An ordered monolayer of the phosphonic acid C2H7O3P (R-PO(OH)2 → RPO3H* + H*, R = ethyl, H* on a surface anion) on bare AlN(10-10) surface was studied in rev-vdW-DF2 (remark: not checked against measurements; a small difference, which magnifies errors; at one density or more, protons moved, so the layer isn't quite the equation's product), where its incremental reaction energy per added molecule (2.59 → 3.24 nm⁻², negative if exothermic) equals -7.2 eV.